Calculated properties

methylated amorphous SiO2 (a model of SiOCH), with 2.8 Si-CH3 and 1.4 OH per nm², reaction aniline → NHPh* + H* (by N-H scission, opening one of the surface's Si-O bonds), 1.45 nm² cell / HSE06-D3(BJ)//r²SCAN+rVV10 (remark: r2SCAN+rVV10 missed its lab check on barriers; one patch of a glass that a learned potential made; the slab may have a lower form) / activation energy from the adsorbed state 1.48 eV / apparent activation energy relative to the separated reactants 0.43 eV
H/Si(001)-(2×1) with ε∥ = −1.5%, reaction PH3(g) + H* → PH2* + H2(g) (exchange with a surface group; the two bonds swap partners) at a surface Si atom, lateral cell area of 2.29 nm² / HSE06-D3(BJ)//r²SCAN+rVV10 (remark: not checked against measurements) / activation barrier relative to the adsorbed state 2.15 eV / TS energy vs. separated reactants 1.86 eV / reverse activation energy from the adsorbed products 2.27 eV / overall activation energy, largest rise from any state to a later one, with desorption included 2.15 eV